First-principles data

[PET-OMat-S (machine-learned potential)] Fe5CoAl6 (space group Cmmm): bulk modulus B0 = 168 GPa
[rVV10] PbZnTe2 (space group P3m1), atomically thin sheet, 1 monolayer: cleavage energy = 0.33 J m⁻²